{"compound": "Fr2LiBiBr6", "space_group": "Fm-3m", "method": "r2SCAN+rVV10", "heat capacity per unit mass at constant volume and 298 K [J g⁻¹ K⁻¹]": 0.214}
{"compound": "tetragonal Ag2GaBSe4", "space_group": "I-4", "method": "r2SCAN", "heat capacity per unit mass at constant volume and 298 K [J g⁻¹ K⁻¹]": 0.297}